At the r²SCAN+U level, the V_O^{×} defect in MnSiAs2O6 [P21/c] shows a change in total cell magnetization due to one vacancy of 0.00 Bohr magnetons. At the r²SCAN+U level, a neutral As vacancy in VAs2O5 [C2/c] shows a change in total cell magnetization due to one vacancy of 1 Bohr magnetons. At the r2SCAN level, a neutral Se vacancy in LiSr3AlSb2Se2 [P2/m] shows a change in total cell magnetization due to one vacancy of 0.00 Bohr magnetons. According to r2SCAN, the V_Nb^{×} defect in BaSr2Nb6F20 [C2/c] has a change in total cell magnetization due to one vacancy of 1 Bohr magnetons. According to r2SCAN, the V_La^{×} defect in LaAgSb2 [P4/nmm] has a change in total cell magnetization due to one vacancy of 0.00 Bohr magnetons. According to r2SCAN, the V_N^{×} defect in ScZr3N4 [Pm-3m] has a change in total cell magnetization due to one vacancy of 0.00 Bohr magnetons. At the r2SCAN level, the Vac_O^{×} defect in Al2VO4 [Imma] shows a change in total cell magnetization due to one vacancy of 0.00 Bohr magnetons. According to r2SCAN, a neutral Sn vacancy in Ti25Pd27Sn26 [R3] has a change in total cell magnetization due to one vacancy of 0.00 Bohr magnetons. At the r2SCAN level, the V_O^{×} defect in BaMg2(AsO4)2 [R-3] shows a change in total cell magnetization due to one vacancy of 0.00 Bohr magnetons. According to r2SCAN, a neutral O vacancy in SrLaGaTiO6 [R3] has a change in total cell magnetization due to one vacancy of 0.00 Bohr magnetons. At the r2SCAN level, the Vac_O^{×} defect in In2VO4(AsO4) [Pmc21] shows a change in total cell magnetization due to one vacancy of 0.00 Bohr magnetons. At the r²SCAN+rVV10 level, the V_S^{×} defect in PbSc2ZrS6 [C2/m] shows a change in total cell magnetization due to one vacancy of 0.00 Bohr magnetons. According to r²SCAN+U, a neutral O vacancy in CoMn2Ti3(PO4)6 [R3] has a change in total cell magnetization due to one vacancy of 0.00 Bohr magnetons. According to r2SCAN, the V_N^{×} defect in Li2TiN2 [P42/nmc] has a change in total cell magnetization due to one vacancy of 1 Bohr magnetons. At the r2SCAN level, a neutral Ru vacancy in Sr2RuH6 [Fm-3m] shows a change in total cell magnetization due to one vacancy of 0.00 Bohr magnetons. At the r2SCAN level, the V_Pt^{×} defect in Mg24Pt16Zn9 [R3m] shows a change in total cell magnetization due to one vacancy of 0.00 Bohr magnetons. At the r²SCAN+D4 level, the V_Te^{×} defect in Li4Th2Bi2Te3 [R-3m] shows a change in total cell magnetization due to one vacancy of 0.00 Bohr magnetons. At the r2SCAN level, the V_Co^{×} defect in TiMn2Co4Sb3 [I-4m2] shows a change in total cell magnetization due to one vacancy of -2.91 Bohr magnetons. At the r2SCAN level, the V_O^{×} defect in MgHf(BO3)2 [R-3] shows a change in total cell magnetization due to one vacancy of 0.00 Bohr magnetons. At the r2SCAN level, the V_O^{×} defect in Gd2W4O15 [P21/c] shows a change in total cell magnetization due to one vacancy of 0.00 Bohr magnetons. At the r2SCAN level, the V_Ni^{×} defect in NiPd2Si3 [Pnma] shows a change in total cell magnetization due to one vacancy of 0.00 Bohr magnetons. According to r2SCAN, the V_Se^{×} defect in TlCu2Se2 [I4/mmm] has a change in total cell magnetization due to one vacancy of 0.00 Bohr magnetons. According to r2SCAN, the V_O^{×} defect in AgZn6Al17O32 [P-4m2] has a change in total cell magnetization due to one vacancy of 0.00 Bohr magnetons. According to r2SCAN, the V_N^{×} defect in Hf29TiO32N18 [Cm] has a change in total cell magnetization due to one vacancy of -1 Bohr magnetons.